DFT results

| compound | space group | theory | volume per atom [Å³ per atom] |
|---|---|---|---|
| LaHfPd2 | No. 123 | BEEF-vdW | 21.8 |